Simulation summary

GGA-PBE predicts that a (110) slab of BaSrPt2Sb6 (Amm2, No. 38) (t_film = 8.0 Å) has a surface formation energy of 0.30 J/m^2.
GGA-PBEsol predicts that a (010) slab of SnGeSb2Se2Te3 (Cm, No. 8) (t_film = 11.8 Å) has a surface formation energy of 0.21 J/m^2.
SCAN gives a (010) slab of SrSiN2 (P21/c, No. 14) (t_film = 10.9 Å) (remark: doubtful: it includes the strain energy of another functional's geometry) a surface formation energy of 1.68 J/m^2.
PET-OMat-S (machine-learned potential) gives the (001) surface of MnFe2Co2 (C2/m) (9.1 Å film) a surface formation energy of 2.74 J/m^2.
EAM (force field) predicts that a (110) slab of Fe2CoNi (P4/mmm, No. 123) (t_film = 5.4 Å) has a surface formation energy of 1.76 J/m^2.
LDA predicts that the (110) surface of ThSi2 (I41/amd) (7.2 Å film) (remark: doubtful: it includes the strain energy of another functional's geometry) has a surface formation energy of 1.22 J/m^2.
PET-MAD-S 1.6 (machine-learned potential) predicts that a (101) slab of L10 PdZn (t_film = 8.9 Å) has a surface formation energy of 1.24 J/m^2.
GGA-PBEsol gives the (100) surface of GaSb (I-4m2) (8.2 Å film) a surface formation energy of 0.52 J/m^2.
MACE-MPA-0 (machine-learned potential) gives the (110) surface of B2 MgLa (Pm-3m) (14.0 Å film) a surface formation energy of 0.68 J/m^2.
r²SCAN predicts that a (110) slab of B1 magnesium sulphide (t_film = 20.1 Å) (remark: doubtful: it includes the strain energy of another functional's geometry) has a surface formation energy of 1.04 J/m^2.
GGA-PBEsol gives a (010) slab of Sc2In3AlN6 (C2/m, No. 12) (t_film = 9.6 Å) a surface formation energy of 1.92 J/m^2.
GGA-PBEsol predicts that a (100) slab of TiW (Cmmm, No. 65) (t_film = 9.4 Å) has a surface formation energy of 2.91 J/m^2.
LDA predicts that a (10-11) slab of TiCo6Ge6 (P6/mmm, No. 191) (t_film = 7.6 Å) (remark: doubtful: it includes the strain energy of another functional's geometry) has a surface formation energy of 1.95 J/m^2.
LAK gives a (0001) slab of low quartz (silicon dioxide) (t_film = 7.3 Å) (remark: doubtful: it includes the strain energy of another functional's geometry) a surface formation energy of 2.61 J/m^2. As measured, SiO2 (quartz, P3121) has a mean surface energy of 0.78 J/m² (powder).
vdW-DF-C09 gives a (100) slab of ZrMoTe8 (P422, No. 89) (t_film = 19.4 Å) a surface formation energy of 0.34 J/m^2.
rev-vdW-DF2 predicts that a (10-10) slab of hexagonal close-packed technetium (t_film = 11.8 Å) (remark: doubtful: it includes the strain energy of another functional's geometry) has a surface formation energy of 2.86 J/m^2.
LDA gives a (100) slab of TaNbN (P4/nmm, No. 129) (t_film = 4.7 Å) (remark: doubtful: it includes the strain energy of another functional's geometry) a surface formation energy of 2.87 J/m^2.
LDA gives a (110) slab of ordered NiGe0.5Si0.5 (Pmm2, No. 25) (t_film = 6.9 Å) a surface formation energy of 1.12 J/m^2.
GGA-PBEsol predicts that a (010) slab of FeGeSi (Ima2, No. 46) (t_film = 5.7 Å) has a surface formation energy of 1.78 J/m^2.
GGA-PBE predicts that a (100) slab of LaRu2Si2 (I4/mmm, No. 139) (t_film = 8.4 Å) (remark: doubtful: it includes the strain energy of another functional's geometry) has a surface formation energy of 1.96 J/m^2.
GGA-PBE gives the (001) surface of YNbO4 (P2/c) (8.0 Å film) a surface formation energy of 0.79 J/m^2.
revPBE gives the (100) surface of NbAs2 (C2/m) (12.2 Å film) (remark: doubtful: it includes the strain energy of another functional's geometry) a surface formation energy of 1.31 J/m^2.
PET-OMAD-S (machine-learned potential) gives the (100) surface of WMoSi4 (C2/m) (15.6 Å film) a surface formation energy of 2.43 J/m^2.
EAM (force field) predicts that a (100) slab of eta2-AlCu (C2/m, No. 12) (t_film = 10.9 Å) has a surface formation energy of 1.61 J/m^2.